Calculated properties

α-molybdenum diboride, Br_{B} defect, 1 of 16 replaced / HSE12s / DOS near E_F (about ±0.4 eV) 0.314 states/eV per atom
NbW3Se6Te2 [P3m1] / LDA / DOS near E_F (about ±0.4 eV) 0.261 states/eV per atom
MgTi2Rh3 [P4/mmm] / r²SCAN+SOC / DOS near E_F (about ±0.4 eV) 0.737 states/eV per atom
CrB-type manganese monoboride / r2SCAN / DOS near E_F (about ±0.4 eV) 0.351 states/eV per atom / electron spin polarization in an energy window around E_F 7.90 % / largest single-site spin moment (m_max) 2.233 Bohr magnetons
Zr2AgIn [I4/mmm], Mg_{In} defect, 1 of 8 replaced / r²SCAN+rVV10 / DOS near E_F (about ±0.4 eV) 0.914 states/eV per atom
V3Fe3Al2 [R3m], neutral Vac_{Fe} defect (site 3 of 3), supercell of 32 atoms / r²SCAN+rVV10 (remark: doubtful) / DOS near E_F (about ±0.4 eV) 0.477 states/eV per atom / electron spin polarization in an energy window around E_F -26.46 % / net magnetic moment of the simulation cell (spin only) 13.75 Bohr magnetons / largest single-site spin moment (m_max) 1.853 Bohr magnetons
MnFe3Zn2Al2 [Fmmm] / PBEsol / DOS near E_F (about ±0.4 eV) 0.664 states/eV per atom / electron spin polarization in an energy window around E_F -47.12 % / isotropic shear modulus μ (Hill approximation) 63.13 GPa / aggregate Young's modulus Y (VRH) 166.3 GPa / highest zone-center phonon frequency of the computed cell 364.2 cm-1 / largest single-site spin moment (m_max) 2.624 Bohr magnetons
La2Au3Al4Ge [C222] / MS-B86bl / DOS near E_F (about ±0.4 eV) 0.396 states/eV per atom
AuInBi [P3m1], neutral Au_{i} defect, supercell of 36 atoms / HSE06 / DOS near E_F (about ±0.4 eV) 0.344 states/eV per atom
Y4Ir7Ge6 [Im-3m] / LDA / DOS near E_F (about ±0.4 eV) 0.384 states/eV per atom
TaW3Mo4 [Pmmm], vanadium substituting for Mo (next to 8 W), 1 of 16 replaced / rev-vdW-DF2 / DOS near E_F (about ±0.4 eV) 0.480 states/eV per atom
Sn2Ge7C3 [Cm], Si_{C} defect (site 2 of 3), 1 of 9 replaced / PBEsol (remark: doubtful: it relaxed to a cell whose proportions differ from the given one's by over 8%) / DOS near E_F (about ±0.4 eV) 0.100 states/eV per atom
V4SeS7 [P3m1] / r²SCAN+D3(BJ) / DOS near E_F (about ±0.4 eV) 0.576 states/eV per atom / electron spin polarization in an energy window around E_F 68.91 % / largest single-site spin moment (m_max) 1.218 Bohr magnetons
Fe4Co3Ni3 [Pm], neutral V_{Fe} defect (next to 2 Co, 6 Fe and 4 Ni), supercell of 40 atoms / PBEsol (remark: doubtful) / DOS near E_F (about ±0.4 eV) 1.174 states/eV per atom / electron spin polarization in an energy window around E_F -9.59 % / net magnetic moment of the simulation cell (spin only) 39.34 Bohr magnetons / largest single-site spin moment (m_max) 2.275 Bohr magnetons
Sc3As2Te [I4/mmm] / HSE06 / DOS near E_F (about ±0.4 eV) 0.285 states/eV per atom
Y2Sn3Sb [I41/amd] / HSE06 / DOS near E_F (about ±0.4 eV) 0.306 states/eV per atom
ordered W1.5Mo1.5Al [R32], neutral V_{W} defect, supercell of 32 atoms / rev-vdW-DF2 / DOS near E_F (about ±0.4 eV) 0.533 states/eV per atom
HfPdNiAl [P63mc], neutral Pd_{Hf} defect, supercell of 32 atoms / HSE12s / DOS near E_F (about ±0.4 eV) 0.458 states/eV per atom
Rh2NiGa3 [P4/mmm], neutral Rh-on-Ni antisite, 24-atom cell / HSEsol / DOS near E_F (about ±0.4 eV) 0.291 states/eV per atom
Nb2V3Rh [P63/mmc] / optB88-vdW / DOS near E_F (about ±0.4 eV) 1.142 states/eV per atom
ScPd2In2 [P-3m1], neutral V_{In} defect, supercell of 30 atoms / r2SCAN / DOS near E_F (about ±0.4 eV) 0.412 states/eV per atom
TaMoS2Se2 [P3m1] / HSE06+D3(BJ) / DOS near E_F (about ±0.4 eV) 0.290 states/eV per atom
Y4AuAg3 [P4/mmm], neutral V_{Ag} defect (site 1 of 2), supercell of 32 atoms / mBEEF / DOS near E_F (about ±0.4 eV) 0.676 states/eV per atom
Ta4AuC2As [P-6m2], Sb_{As} defect, 1 of 4 replaced / r2SCAN / DOS near E_F (about ±0.4 eV) 0.342 states/eV per atom